Computed values

| Crystal | Symmetry | System | Functional | Remark | Result |
|---|---|---|---|---|---|
| B3 AlSb | - | interstitial nickel (Ni_i) | r²SCAN+rVV10 with HSE06 band edges | a lower state may be missing; spin-orbit coupling matters here, and is left out; less sure for a partly filled d or f shell; a charge may not be stable | (0/2-) CTL above the VBM 1.56 eV; (0/2-) CTL below the CBM 0.19 eV |
| adsorbed NH on the Co/Si-terminated (110) surface of CoSi2 | - | 1.21 nm² cell | optB88-vdW//rev-vdW-DF2 | not checked against measurements; the surface itself rearranges; a structure isn't fully relaxed; may be far too high, as forms that rebuild the surface were set aside | adsorbate formation energy averaged over the layer, 14.8 nm⁻², with chemical potentials set by NH3(g) and H2(g) -0.21 eV |
| α-Al2O3 | - | missing oxygen atom (VO), charge -2, atom: O with 3 Al at 1.74 to 1.83 Å, 2.9 Å from the defect | r²SCAN | leaves out electrons in basins with no nucleus | ground-state Bader charge of O -1.67 e; O Bader charge variation ΔQ with respect to the perfect lattice 0.00 e |
| NH* + O* → OH* + N* on the mixed aluminum–scandium-terminated (111) surface of Al3Sc | - | - | rev-vdW-DF2 | this method missed its lab check | activation energy relative to the separately adsorbed reactants 1.67 eV |
| fluorine incorporated in place of oxygen in an amorphous oxide of In, Ga and Zn in the atomic ratio 5:1:6 | - | at an O site originally bonded to Zn at 1.91 Å, Zn at 1.93 Å, Zn at 1.94 Å, Zn at 1.98 Å | r²SCAN | a learned potential made the glass; not checked against measurements; one site in one model | energy of reaction of ½F2 with the oxygen vacancy of charge 0 to give a filled site of charge +1 (Fermi level at the bottom of the conduction band, negative if energetically favourable) -4.76 eV; energy of reaction of ½F2 with the oxygen vacancy of charge +2 to give a filled site of charge +1 (Fermi level at the bottom of the conduction band, negative if energetically favourable) -4.46 eV |
| clean monoclinic HfO2(-111) slab | - | Cl atom (bonded to 2 Hf of the surface) of reacted Si2Cl6 (split into Cl4Si2 (on Hf and O) and 2 × Cl (on Hf)), coverage 0.76 per nm² | r²SCAN+rVV10 | other products may be lower | distance from Cl to the nearest surface Hf atom 2.55 Å; longest Cl–Hf(surf) bond length 2.98 Å; height above the topmost non-hydrogen atom of the adsorbate-free surface 0.9 Å |
| surface reaction TiHI3* → TiI3* + H* on the Al-terminated γ-TiAl(110) surface | - | - | harmonic transition-state theory on optB88-vdW//rev-vdW-DF2 | the same calculation in rev-vdW-DF2 missed its lab check on barriers | log10 k_fwd (s⁻¹) at 200 °C 9.7; log10 k_fwd (s⁻¹) at 300 °C 10.2; log10 k_fwd (s⁻¹) at 400 °C 10.6; log10 of the reverse rate constant in s⁻¹ at 300 °C, per site at unit coverages 9.3 |
| polar o-ZrO2 with 6.25% of the cations replaced by Sc and 1.56% of the O sites left vacant as compensation | - | (111) film at -2% biaxial strain, one quasi-random Zr30Sc2O63 cell, single domain, axis 1 the long one and 3 along the polarization as counted from fluorite | r²SCAN | not checked against measurements | elastic stiffness C11 391 GPa; elastic stiffness C22 391 GPa; elastic stiffness C33 390 GPa; elastic stiffness C23 136 GPa; elastic stiffness C13 128 GPa; elastic stiffness C12 166 GPa |
| single Mo adatom on one layer of pseudomorphic Nb on W(110) | - | - | RPBE | the same calculation in r2SCAN+rVV10 missed its lab check on metal adatoms; the added element's arrangement is assumed | atomic adsorption energy with respect to the isolated atom (negative means binding) -3.906 eV |
| polar orthorhombic HfO2 with Ce substituting for 18.8% of the cations | - | stress-free, one quasi-random Hf26Ce6O64 cell, uniform polarization reversal with the polar and spacer layers swapping roles | GGA-PBEsol | the same calculation in r2SCAN+rVV10 missed its lab check; another path to the same state is lower; real films switch at far lower fields | intrinsic coercive field for forward switching, from the steepest slope of the energy path 13.5 MV/cm; Ec,int from the path's maximum slope, backward direction 13.4 MV/cm |
| polar orthorhombic (Pca21) ZrO2 with Sc on 6.25% of the cation sites and compensating vacancies on 1.56% of the O sites | - | stress-free, one quasi-random Zr30Sc2O63 cell, uniform polarization reversal with oxygen crossing the cation planes, through Pbcm | r²SCAN+rVV10 | not checked against measurements | activation barrier for ferroelectric switching 132.6 meV per formula unit; reaction energy of polarization switching, E_final − E_initial, without dopant rearrangement 1.5 meV per formula unit; spontaneous polarization Ps (half the switched charge along c) 66.4 μC cm⁻² |
| RhSi | Pnma, #62 | interstitial oxygen (O_i), another low site, O next to 1 Si and 3 Rh, 1.20 Å from the nearest ideal Si site | r²SCAN | not checked against measurements | energy above the r2SCAN ground-state configuration (O coordinated by 3 Si and 1 Rh, ZPE not included) 0.13 eV |